Calculated properties

Calculations on a neutral S vacancy in wurtzite MgS in P63mc (under +1.6% of biaxial strain in the (0001) plane, 36-atom cell, S-rich) with DFT (PBEsol) yield a ΔE_f of 4.2 eV.

With r2SCAN meta-GGA, we obtain for V_Li⁰ in LiTiO₂ in I4₁/amd (relative to the pure elements, supercell of 32 atoms) (remark: doubtful: it includes the strain energy of another functional's geometry) a ΔE_f of 1.6 eV.

Calculations on Ga_Sc⁰ in ScGaAl₂N₄ in Cm (relative to the pure elements, supercell of 32 atoms) with DFT (PBE) (remark: doubtful: it includes the strain energy of another functional's geometry) yield a ΔE_f of 1.9 eV.

With PBE+D4, we obtain for Cuᵢ⁰ in wurtzite AlAs (36-atom cell, Al-rich growth conditions) (remark: doubtful: it includes the strain energy of another functional's geometry) a ΔE_f of 2.0 eV.

With DFT-LDA, we obtain for V_Ge⁰ (site 6 of 7) in ordered Sn₀.₁₂₅Ge₀.₈₇₅ in P3m1 (32-atom cell, Sn-rich growth conditions) (remark: doubtful: it includes the strain energy of another functional's geometry) a ΔE_f of 2.4 eV.

With r2SCAN meta-GGA, we obtain for v_V⁰ in VSe₂ in P3̄m1 (24-atom supercell at +1.5% equibiaxial strain parallel to (0001), V-rich growth conditions) (remark: doubtful: it includes the strain energy of another functional's geometry) a ΔE_f of 3.9 eV.

With DFT (PBEsol), we obtain for Al_Co⁰ in Rh₂CoNiAl₄ in P4/mmm (relative to the pure elements, supercell of 32 atoms) a ΔE_f of 1.5 eV.

With PET-MAD-S 1.6 (machine-learned potential), we obtain for Nᵢ⁰ in MoAs in P6₃/mmc (32-atom cell, Mo-rich growth conditions) a ΔE_f of 1.4 eV.